{"compound": "CrFe2Ru", "space_group": "P4mm", "method": "RPA@PBEsol", "remark": "not the ground state; doubtful: it includes the strain energy of another functional's geometry", "E_f [eV/atom]": 0.10}